Calculated properties

Compound & Symmetry & Theory & Remark & Result \\
\hline
Ni8Nb & I4/mmm, #139 & r²SCAN + SOC & - & orbital moments (spins along c, Nb) -0.004 μB; orbital moments (spins along a, Nb) -0.004 μB \\
C14H14Mn2N2O16P2 & P-1, #2 & r²SCAN+rVV10 & - & field gradient Vzz (N) -2.52 ×10²¹ V/m²; field gradient's asymmetry (N) 0.56; quadrupole coupling size (N) 1.24 MHz; highest NQR line (N) 1.11 MHz; field gradient Vzz (Mn) 2.39 ×10²¹ V/m²; field gradient's asymmetry (Mn) 0.61 \\
RaSrHfZrO6 & P21/m & r2SCAN meta-GGA & - & quadrupole coupling size (Zr) 2.15 MHz; highest NQR line (Zr) 0.641 MHz \\
C12H16Cl4N2Pd & C2/m & r²SCAN+rVV10 & - & distance to the next valence band 0.00 eV \\
C13H14O3 & P-1, #2 & r²SCAN+rVV10 & - & shear modulus 5.5 GPa; Young's modulus 14.4 GPa; Poisson ratio 0.30; density 1.38 g/cm³; hydrostatic bulk modulus 11.8 GPa; universal anisotropy index 0.73 \\
ReCs2I2Cl4 & I4/mmm, #139 & r²SCAN+rVV10 & - & energy above hull 15 meV/atom; cohesive energy 3.40 eV/atom; density 4.69 g/cm³; formation energy with spin-orbit coupling -1.418 eV/atom \\
Y2PrTl3Te6 & C2/m, #12 & r²SCAN+rVV10 & - & formation energy -1.2 eV per atom \\
CaScNi2Si4 & Amm2 & r2SCAN meta-GGA & metallic, and in good metals electrons carry most of the heat & bulk over shear modulus 1.89; longitudinal sound speed 6.96 km/s; transverse sound speed 3.88 km/s; mean sound speed 4.32 km/s; Debye temperature 514 K; minimum lattice thermal conductivity 1.3 W/(m K) \\
GaMg6Ca & Amm2, #38 & r2SCAN meta-GGA & - & width of hyperbolic range 0.00 eV; mean interband ε2 from 800 to 2500 nm 77 \\
Na6InCl8 & Fm-3m & r2SCAN meta-GGA & - & formation energy -1.9 eV per atom \\
Sc2FeC2 & C2/m & r2SCAN meta-GGA & - & nearest neighbours (Fe–C) 1.89 Å; nearest neighbours (Sc–C) 2.20 Å \\
Zn2AuHf & Cmcm, #63 & r2SCAN meta-GGA & - & resistivity times mean free path along worst axis 24.7 ×10⁻¹⁶ Ω m² \\
In3Mg6La2 & P-62m, #189 & r2SCAN meta-GGA & - & resistivity times mean free path along worst axis 29.5 ×10⁻¹⁶ Ω m² \\
Rh2PdTe6 & P-31m, #162 & r²SCAN+rVV10 & - & mean Bader basin volume (Pd) 18.4 Å³; mean Bader basin volume (Rh) 17.7 Å³; mean Bader basin volume (Te) 27.3 Å³ \\
Ca4PdO6 & R-3c & r2SCAN meta-GGA & - & bulk modulus 120 GPa \\
CuMnTi2 & P4/mmm, #123 & r2SCAN meta-GGA & - & nearest neighbours (Ti–Cu) 2.65 Å; nearest neighbours (Ti–Mn) 2.65 Å \\